Task: estimate the PBE+D3(BJ) result for MoSSe (space group Cm) (at 1 GPa).
Answer: longest Se bond length in the first coordination shell 2.526 Å and ΔV/V -1.892 %

Q: What does rev-vdW-DF2 give for Sn2Ge2SSe3 (space group No. 6) (under 3 GPa)?
A: The longest Se bond length in the first coordination shell is 2.805 Å and the ΔV/V is -7.424 %.

Q: What does DFT (PBEsol) give for Hf3ZrSe8 (space group No. 38) ((001) biaxial strain, ε = -1.5%)?
A: The longest Se bond length in the first coordination shell is 3.369 Å and the perpendicular strain ε⊥ along the (001) normal is 0.982 %.

Q: What does PBE+D3(BJ) give for TaPt3S2Se6 (space group Pm) (-2% biaxial strain in the (010) plane)?
A: The longest Se bond length in the first coordination shell is 3.088 Å and the perpendicular strain ε⊥ along the (010) normal is 0.976 %.

Q: What does DFT (PBEsol) give for Cu2SeSO8 (space group Amm2) (-1% biaxial strain in the (001) plane)?
A: The longest Se bond length in the first coordination shell is 1.694 Å and the perpendicular strain ε⊥ along the (001) normal is 0.846 %.

Task: estimate the PBE+D3(BJ) result for GeSbSe (space group No. 52) ((001) biaxial strain, ε = -1.5%).
Answer: longest Se bond length in the first coordination shell 2.401 Å and perpendicular strain ε⊥ along the (001) normal 1.874 %

Task: estimate the DFT (PBEsol) result for CdZnSSe (space group No. 25).
Answer: longest Se bond length in the first coordination shell 2.610 Å

Task: estimate the DFT-LDA result for Cd8S5Se3 (space group No. 6) (uniaxially strained by -0.5% along [001]).
Answer: longest Se bond length in the first coordination shell 2.613 Å and mean strain normal to the load axis 0.179 %

Task: estimate the r²SCAN+D3(BJ) result for Mo2S3Se (space group No. 11) ((001) biaxial strain, ε = +2.4%).
Answer: longest Se bond length in the first coordination shell 2.540 Å and perpendicular strain ε⊥ along the (001) normal -0.939 %

Q: What does DFT (PBEsol) give for Cd3SeTe2 (space group No. 8) (uniaxially strained by +0.5% along [001])?
A: The longest Se bond length in the first coordination shell is 2.676 Å and the mean strain normal to the load axis is -0.203 %.

Q: What does r2SCAN meta-GGA give for Pb2SnSeTe2 (space group No. 8) ((100) biaxial strain, ε = -0.75%)?
A: The longest Se bond length in the first coordination shell is 3.372 Å and the perpendicular strain ε⊥ along the (100) normal is 0.672 %.

Task: estimate the PBE+D3(BJ) result for TaPt3Se8 (space group No. 10) ((100) biaxial strain, ε = +3.6%).
Answer: longest Se bond length in the first coordination shell 2.631 Å and perpendicular strain ε⊥ along the (100) normal -5.311 %

Task: estimate the r2SCAN meta-GGA result for Cd2ZnSeTe2 (space group No. 44).
Answer: longest Se bond length in the first coordination shell 2.680 Å

Task: estimate the PBE+D3(BJ) result for NbWS3Se (space group C2/m) (-1.5% biaxial strain in the (100) plane).
Answer: longest Se bond length in the first coordination shell 2.565 Å and perpendicular strain ε⊥ along the (100) normal 0.455 %

Task: estimate the PBE+D3(BJ) result for WMoSe2Te2 (space group No. 11) ((001) biaxial strain, ε = +0.8%).
Answer: longest Se bond length in the first coordination shell 2.681 Å and perpendicular strain ε⊥ along the (001) normal -1.112 %

Task: estimate the DFT (PBEsol) result for Rb2GeSe3 (space group No. 12) (uniaxially strained by -1.6% along [001]).
Answer: longest Se bond length in the first coordination shell 2.441 Å and mean strain normal to the load axis 0.332 %

Q: What does r2SCAN meta-GGA give for In2GaTe2Se (space group No. 71) (under 1 GPa)?
A: The longest Se bond length in the first coordination shell is 3.031 Å and the ΔV/V is -1.899 %.

Q: What does DFT (PBEsol) give for Li2PbHfSe4 (space group No. 25) (under 1 GPa)?
A: The longest Se bond length in the first coordination shell is 2.856 Å and the ΔV/V is -2.740 %.

Task: estimate the rVV10 result for tin selenide (SnSe) (space group No. 63) (uniaxially strained by -1.5% along [100]).
Answer: longest Se bond length in the first coordination shell 3.061 Å and mean strain normal to the load axis 0.470 %

Task: estimate the r2SCAN meta-GGA result for ZrSnSe4 (space group No. 65) (under 6 GPa).
Answer: longest Se bond length in the first coordination shell 2.681 Å and ΔV/V -7.546 %

Task: estimate the DFT (PBEsol) result for selenium (Se) (space group No. 51) ((010) biaxial strain, ε = +1.5%).
Answer: longest Se bond length in the first coordination shell 3.102 Å and perpendicular strain ε⊥ along the (010) normal -0.458 %

Q: What does r²SCAN+D3(BJ) give for NbW3Se8 (space group No. 25) (uniaxially strained by -2% along [100])?
A: The longest Se bond length in the first coordination shell is 2.591 Å and the mean strain normal to the load axis is 0.372 %.

Q: What does r2SCAN meta-GGA give for GeSc2SeTe3 (space group No. 44) (under 1 GPa)?
A: The longest Se bond length in the first coordination shell is 2.890 Å and the ΔV/V is -2.262 %.

Task: estimate the r2SCAN meta-GGA result for BiP3Se2Te4 (space group No. 44) (under 4 GPa).
Answer: longest Se bond length in the first coordination shell 3.126 Å and ΔV/V -7.789 %

Q: What does DFT (PBE) give for Cd2MgZnS2Se2 (space group No. 42)?
A: The longest Se bond length in the first coordination shell is 2.657 Å.

Q: What does rev-vdW-DF2 give for SnGeSe2 (space group No. 26) ((001) biaxial strain, ε = -1.5%)?
A: The longest Se bond length in the first coordination shell is 2.860 Å and the perpendicular strain ε⊥ along the (001) normal is 0.620 %.

Q: What does PBE+D3(BJ) give for Al4Se3Te3 (space group P2/m) (-1% biaxial strain in the (001) plane)?
A: The longest Se bond length in the first coordination shell is 2.827 Å and the perpendicular strain ε⊥ along the (001) normal is 0.572 %.

Task: estimate the PBE+D3(BJ) result for Sn4S5Se3 (space group Cm) (at 1 GPa).
Answer: longest Se bond length in the first coordination shell 2.698 Å and ΔV/V -3.132 %

Task: estimate the DFT (PBEsol) result for Ge2Sb2Se2Te3 (space group No. 8) ((100) biaxial strain, ε = +1.5%).
Answer: longest Se bond length in the first coordination shell 3.324 Å and perpendicular strain ε⊥ along the (100) normal -0.396 %

Task: estimate the DFT (PBEsol) result for SnGe4Se5 (space group No. 8) ((001) biaxial strain, ε = -1%).
Answer: longest Se bond length in the first coordination shell 3.033 Å and perpendicular strain ε⊥ along the (001) normal 1.194 %

Q: What does DFT (PBE) give for Pb4S3Se (space group No. 65) ((001) biaxial strain, ε = +1.5%)?
A: The longest Se bond length in the first coordination shell is 3.107 Å and the perpendicular strain ε⊥ along the (001) normal is -1.083 %.

Q: What does PBE+D3(BJ) give for Nb2W2S7Se (space group Pm) (-1.2% uniaxial strain along [100])?
A: The longest Se bond length in the first coordination shell is 2.572 Å and the mean strain normal to the load axis is 0.201 %.